DFT results

Ga₃PAs₂ [Cmc2₁]; r2SCAN; volumetric mass density: 4.937 g/cm3; avg. NN distance r_NN: 2.391 Å; lattice parameter along the a axis: 11.82 Å; b-axis lattice constant: 6.827 Å; c-axis length: 6.500 Å; Ga-site bond length averaged over the 4 nearest neighbours: 2.422 Å
W₂MoO₉ [Cmmm]; PBE; formation energy: -2.06 eV/atom
Al₂NP [P3m1]; PBE (remark: doubtful: differences from other cells or methods may come from unequal k-meshes, smearings or other settings); Hill shear modulus: 56.12 GPa; Hill-averaged Young's modulus: 144.1 GPa; elastic constant C11: 177.9 GPa; elastic constant C12: 77.37 GPa; elastic constant C13: 62.47 GPa; elastic constant C33: 245.9 GPa
Sc3InGa2N6 [P3m1], -3.6% biaxial strain in the (0001) plane; r2SCAN; lowest q = 0 optical phonon frequency ν_opt (minus sign if imaginary): 82.34 cm⁻¹; average high-frequency dielectric constant: 8.313; directionally averaged long-wavelength refractive index: 2.883